B2 NiTi (Pm-3m), at 16 GPa | HSE03 | density of states within about 0.2 eV of the Fermi level 0.826 states/eV per atom | mean Fermi velocity 5.123 10⁵ m/s